DFT results

r2SCAN meta-GGA predicts that an O atom (bonded to 1 In, 1 Ga and 2 Zn; 2.81 Å from the defect) at interstitial H (charge -1; as H on metal; nearest metals Zn at 1.6 Å, Zn at 1.7 Å, Zn at 2.5 Å, Zn at 2.9 Å and Zn at 3.1 Å) in InGaZnO4 in a low-density amorphous state at 5.53 g/cm³ (remark: such values missed their lab check; a learned potential made the glass; usually not the lowest form at this charge; includes a lasting rearrangement of the glass) has a C_Q (e²qQ/h) of ¹⁷O of 3.72 MHz and an EFG asymmetry parameter η of 0.67. HSE06 on r²SCAN geometries predicts that an O atom (bonded to 4 Zn; 2.85 Å from the defect) at an O vacancy holding one H (charge +1; as H on metal; the missing O was bonded to 1 In, 1 Ga and 2 Zn; nearest metals Ga at 1.9 Å, Zn at 2.0 Å, In at 2.5 Å, Zn at 2.6 Å and Zn at 3.3 Å) in amorphous In-Ga-Zn-O (In:Ga:Zn = 1:1:4) (remark: such values missed their lab check; a learned potential made the glass) has a C_Q (e²qQ/h) of ¹⁷O of -2.57 MHz. r2SCAN meta-GGA predicts that an O atom (bonded to 1 In, 1 Ga and 1 Zn at 1.87 to 2.20 Å) in amorphous In-Ga-Zn-O (In:Ga:Zn = 1:2:1) (sample 1, generated by quenching, no defect introduced) (remark: such values missed their lab check; a learned potential made the glass) has a C_Q (e²qQ/h) of ¹⁷O of 4.52 MHz and an EFG asymmetry parameter η of 0.33. LAK on r²SCAN geometries gives an O atom (bonded to 4 Zn; 3.57 Å from the defect) (the lower in coupling of 2 such) at an O vacancy (charge 0; the missing O was bonded to 4 Zn; nearest metals Zn at 1.5 Å, Zn at 1.7 Å, Zn at 2.0 Å, Zn at 2.1 Å and Zn at 2.8 Å) in amorphous GaZnO_x (Ga/Zn = 1/5) (remark: such values missed their lab check; a learned potential made the glass) a C_Q (e²qQ/h) of ¹⁷O of -1.26 MHz. LAK on r²SCAN geometries predicts that an O atom (bonded to 3 In and 1 Zn; 3.60 Å from the defect) at an O vacancy (charge 0; the missing O was bonded to 3 In and 1 Zn; nearest metals Zn at 1.6 Å, In at 2.0 Å, In at 2.2 Å, In at 2.4 Å and In at 3.6 Å) in amorphous In-Ga-Zn-O (In:Ga:Zn = 5:1:3) (remark: such values missed their lab check; a learned potential made the glass; it may ionize in a larger cell) has a C_Q (e²qQ/h) of ¹⁷O of -2.52 MHz. HSE06 on r²SCAN geometries predicts that an O atom (bonded to 1 In and 3 Ga at 1.95 to 2.19 Å) in amorphous InGaO_x (In/Ga = 1/5) (sample 1, generated by quenching, no defect introduced) (remark: such values missed their lab check; a learned potential made the glass) has a C_Q (e²qQ/h) of ¹⁷O of 1.99 MHz. HSE06 on r²SCAN geometries gives an O atom (bonded to 3 In at 2.08 to 2.16 Å) in amorphous In-Ga-Zn-O (In:Ga:Zn = 4:2:3) (sample 3, generated by quenching, no defect introduced) (remark: such values missed their lab check; a learned potential made the glass; the sign means little, as η is near 1) a C_Q (e²qQ/h) of ¹⁷O of 4.03 MHz. r2SCAN meta-GGA predicts that an O atom (bonded to 2 Ga and 1 Zn; 2.95 Å from the defect) at an O vacancy (charge +2; the missing O was bonded to 2 In and 1 Zn; nearest metals In at 2.3 Å, In at 2.4 Å, Zn at 2.8 Å, In at 2.8 Å and In at 3.1 Å) in amorphous In-Ga-Zn-O (In:Ga:Zn = 2:1:2) (remark: such values missed their lab check; a learned potential made the glass) has a C_Q (e²qQ/h) of ¹⁷O of 3.26 MHz and an EFG asymmetry parameter η of 0.49. r2SCAN meta-GGA gives an O atom (bonded to 2 In and 2 Zn; 2.69 Å from the defect) at an O vacancy holding two H (charge 0; as two H on metals; the missing O was bonded to 4 In; nearest metals In at 2.3 Å, In at 2.6 Å, In at 2.6 Å, In at 2.8 Å and Zn at 3.0 Å) in amorphous InZnO_x (In/Zn = 1/2) (remark: such values missed their lab check; a learned potential made the glass) a C_Q (e²qQ/h) of ¹⁷O of 3.55 MHz and an EFG asymmetry parameter η of 0.64. r2SCAN meta-GGA predicts that an O atom (bonded to 1 In, 1 Ga and 1 Zn; 3.88 Å from the defect) at interstitial H (charge -1; as H on metal; nearest metals Zn at 1.7 Å, In at 1.9 Å, Zn at 3.2 Å, Ga at 3.3 Å and Ga at 3.3 Å) in amorphous In-Ga-Zn oxide (In:Ga:Zn = 1:1:2) (remark: such values missed their lab check; a learned potential made the glass; usually not the lowest form at this charge) has a C_Q (e²qQ/h) of ¹⁷O of 5.40 MHz and an EFG asymmetry parameter η of 0.34. LAK on r²SCAN geometries gives an O atom (bonded to 3 Ga at 1.87 to 2.15 Å) in amorphous Ga2O3 (a-Ga2O3) (sample 2, generated by quenching, no defect introduced) (remark: such values missed their lab check; a learned potential made the glass) a C_Q (e²qQ/h) of ¹⁷O of 4.72 MHz. LAK on r²SCAN geometries predicts that an O atom (bonded to 3 Ga at 1.83 to 2.02 Å) in amorphous InGaO_x (In/Ga = 1/2) (sample 2, generated by quenching, no defect introduced) (remark: such values missed their lab check; a learned potential made the glass) has a C_Q (e²qQ/h) of ¹⁷O of -5.70 MHz. r2SCAN meta-GGA predicts that an O atom (bonded to 2 In and 1 Ga; 2.74 Å from the defect) at an O vacancy holding one H (charge -1; as H on metal; the missing O was bonded to 1 Ga and 2 Zn; nearest metals Zn at 1.6 Å, Ga at 1.6 Å, Zn at 2.2 Å, Zn at 2.6 Å and In at 3.3 Å) in amorphous In-Ga-Zn-O (In:Ga:Zn = 2:1:1) (remark: such values missed their lab check; a learned potential made the glass; the structure isn't a minimum in HSE06; it may ionize in a larger cell; metals trap two of the electrons, and in HSE06 such forms are almost never as stable as charge +1) has a C_Q (e²qQ/h) of ¹⁷O of 6.17 MHz and an EFG asymmetry parameter η of 0.36. r2SCAN meta-GGA predicts that an O atom (bonded to 2 In and 2 Zn; 3.81 Å from the defect) at interstitial H (charge -1; as H on metal; nearest metals Zn at 1.6 Å, Zn at 1.9 Å, Zn at 2.1 Å, Zn at 2.3 Å and Zn at 3.0 Å) in amorphous In-Ga-Zn-O (In:Ga:Zn = 2:1:3) (remark: such values missed their lab check; a learned potential made the glass; usually not the lowest form at this charge; the sign means little, as η is near 1) has a C_Q (e²qQ/h) of ¹⁷O of 1.56 MHz and an EFG asymmetry parameter η of 0.94. HSE06 on r²SCAN geometries gives an O atom (bonded to 1 In and 2 Ga; 3.75 Å from the defect) at an O vacancy (charge +2; the missing O was bonded to 1 In and 2 Ga; nearest metals Ga at 1.7 Å, Ga at 2.1 Å, In at 2.8 Å, Zn at 3.0 Å and Ga at 3.4 Å) in amorphous In-Ga-Zn oxide (In:Ga:Zn = 1:4:1) (remark: such values missed their lab check; a learned potential made the glass) a C_Q (e²qQ/h) of ¹⁷O of 5.50 MHz. HSE06 on r²SCAN geometries predicts that an O atom (bonded to 2 In and 1 Ga; 2.98 Å from the defect) at an O vacancy (charge 0; the missing O was bonded to 2 In and 1 Ga; nearest metals Ga at 1.6 Å, In at 2.0 Å, In at 2.2 Å, Ga at 3.0 Å and In at 3.5 Å) in amorphous InGaO_x (In/Ga = 3/1) (remark: such values missed their lab check; a learned potential made the glass) has a C_Q (e²qQ/h) of ¹⁷O of 6.39 MHz.